Computed values

C4H8N2O6U (C2/c)
functional: HSE06
calculated smallest valence-to-conduction band separation at the same k-point: 3.17 eV
calculated band-gap energy (incl. SOC): 2.99 eV
calculated direct gap E_g,dir with spin-orbit coupling included: 2.99 eV

orthorhombic Sr₂CaAs₂ (Ibam, No. 72)
functional: r2SCAN+rVV10 shifted to the HSE06 gap
calculated offset of the absorption onset above the band gap: 0.30 eV
threshold energy for direct absorption of 10 per micrometer: 2.46 eV
α_direct at λ = 589 nm: 3.6 per μm
ideal solar cell efficiency η (thickness L = 0.5 μm, direct absorption): 19.3 %

tetragonal CaFe₂P₂ (I4/mmm, No. 139)
functional: r2SCAN
largest magnetic moment from the spin density integrated over an atomic sphere: 2.21 μB

orthorhombic Mg₂CrB₆ (Pbam, No. 55)
functional: r2SCAN
electric field gradient V_zz at Cr: -2.43 ×10²¹ V/m²
chromium electric field gradient (EFG) asymmetry parameter: 0.52
Cr quadrupolar coupling constant C_Q (absolute value): 8.82 MHz
maximum chromium nuclear quadrupole resonance (NQR) frequency: 4.61 MHz

cubic Na₁₅Pb₄ (I-43d, No. 220)
functional: r2SCAN
modulus of elasticity in shear: 8.1 GPa
E: 20.6 GPa
ν: 0.27
volumetric mass density: 3.39 g/cm³
incompressibility K: 14.6 GPa
A_U: 0.67

La2WCrC3 (Cm)
functional: r2SCAN
C44: 76.6 GPa
C55: 61.3 GPa
C66: 86.8 GPa
C15: -14.0 GPa
C25: -2.1 GPa
C35: 22.8 GPa

tetragonal ScRh₄PdGa₂ (P4/mmm, No. 123)
functional: r2SCAN
nearest-neighbour bond length d(Rh–Ga): 2.64 Å
nearest-neighbour bond length d(Rh–Pd): 2.64 Å
nearest-neighbour bond length d(Sc–Rh): 2.67 Å

RuRh3In4 (P4/mmm)
functional: r2SCAN
C11: 248 GPa
C12: 143 GPa
C13: 132 GPa
C33: 262 GPa
C44: 91.1 GPa
C66: 95.0 GPa

monoclinic Er₁₀Ru₁₀C₁₉ (Cm, No. 8)
functional: r2SCAN
number of 5d electrons per erbium atom in filled states: 2.0
occupied Er 5d band center relative to the Fermi level: -3.79 eV
number of 4d electrons per ruthenium atom in filled states: 7.1
occupied Ru 4d band center relative to the Fermi level: -2.65 eV
number of 2p electrons per carbon atom in filled states: 3.2
occupied C 2p band center relative to the Fermi level: -5.28 eV

monoclinic Na₅V₂N₅ (C2/m, No. 12)
functional: r2SCAN
number of 3d electrons per vanadium atom in filled states: 3.2
band center ε_3d − E_VBM of occupied V states: -2.79 eV
number of 2p electrons per nitrogen atom in filled states: 4.3
band center ε_2p − E_VBM of occupied N states: -2.11 eV

BaCaMgIn (F-43m)
functional: r2SCAN
real permittivity ε′ at 633 nm: -5.0
ε″(633 nm): 18

La5Ga2Si (I4/mcm)
functional: r2SCAN
volume per atom: 29 Å3/atom

orthorhombic TiCu₂Zn₂ (Immm, No. 71)
functional: r2SCAN
volume per atom: 14 Å3/atom

tetragonal SrMg₈Ir₄ (I4/mmm, No. 139)
functional: r2SCAN
ΔE_f: -0.3 eV/atom

triclinic C₈H₆CrO₄ (P-1, No. 2)
functional: r2SCAN+rVV10
electron band mass: 24.00 m0

CsTlTiI6 (P312)
functional: r2SCAN+rVV10
band center ε_3d − E_VBM of occupied Ti states: -2.30 eV
number of 5p electrons per iodine atom in filled states: 5.3
band center ε_5p − E_VBM of occupied I states: -1.56 eV